Crystal  Space group  System  Method  Remark  Result
cubic zinc monosulfide  -  chromium-for-zinc substitution, lowest formation energy configuration for each q  HSE06  not checked against measurements  one third of the trace of the isotropic elastic dipole tensor, Tr(P)/3, in the -1 charge state with the Fermi energy at the valence-band edge (positive if the defect expands the lattice) 1.7 eV
zincblende gallium monoarsenide  -  tungsten-for-gallium substitution, lowest formation energy configuration for each q  HSE06  -  one third of the trace of the isotropic elastic dipole tensor, Tr(P)/3, in the -1 charge state with the Fermi energy at the valence-band edge (positive if the defect expands the lattice) 1.1 eV
zinc-blende GaP  F-43m  vanadium (V, which isn't a vacancy) on Ga's site, in its lowest form at each charge  HSE06  not checked against measurements  diagonal component of the isotropic elastic dipole tensor, P_11 = P_22 = P_33 (charge state 0, positive for lattice expansion) 1.2 eV
fcc cobalt metal  -  beryllium on a lattice site  RPBE  this method missed its lab check  isotropic elastic dipole (positive for lattice expansion) -3.5 eV
rock-salt TaC  Fm-3m  Re on Ta's site  RPBE  not checked against measurements  isotropic elastic dipole (positive for lattice expansion) -4.0 eV
zincblende carborundum  -  vanadium-for-silicon substitution, lowest formation energy configuration for each q  HSE06  not checked against measurements  one third of the trace of the isotropic elastic dipole tensor, Tr(P)/3, in the +1 charge state with the Fermi energy at the valence-band edge (positive if the defect expands the lattice) 2.5 eV
fluorite calcium difluoride  -  zinc at an interstitial site, in the lowest-energy configuration along its migration path  HSE06  a rival form or path lies close; not checked against measurements  one third of the trace of the isotropic elastic dipole tensor, Tr(P)/3, in the +2 charge state with the Fermi energy at the valence-band edge (positive if the defect expands the lattice) 9.6 eV
MgO  Fm-3m  vanadium (V, which isn't a vacancy) on Mg's site, in its lowest form at each charge  DD-r2SCAN  the supercell may bias an open shell's anisotropy; not checked against measurements  diagonal component of the isotropic elastic dipole tensor, P_11 = P_22 = P_33 (charge state 0, positive for lattice expansion) 2.5 eV
cubic aluminium arsenide  -  magnesium at an interstitial site, in the lowest-energy configuration along its migration path  HSE06  not checked against measurements  one third of the trace of the isotropic elastic dipole tensor, Tr(P)/3, in the +2 charge state with the Fermi energy at the valence-band edge (positive if the defect expands the lattice) 7.6 eV
zinc-blende CdTe  F-43m  Ti on Cd's site, in its lowest form at each charge  r²SCAN  not checked against measurements  diagonal component of the isotropic elastic dipole tensor, P_11 = P_22 = P_33 (charge state 0, positive for lattice expansion) -0.6 eV
cubic indium monophosphide  F4̄3m  hafnium-for-indium substitution, lowest formation energy configuration for each q  HSE06  -  one third of the trace of the isotropic elastic dipole tensor, Tr(P)/3, in the +1 charge state with the Fermi energy at the valence-band edge (positive if the defect expands the lattice) 1.0 eV
zincblende zinc monoselenide  F4̄3m  lead-for-zinc substitution, lowest formation energy configuration for each q  r²SCAN  not checked against measurements  diagonal component of the isotropic elastic dipole tensor, P_11 = P_22 = P_33 (charge state 0, positive for lattice expansion) 10.8 eV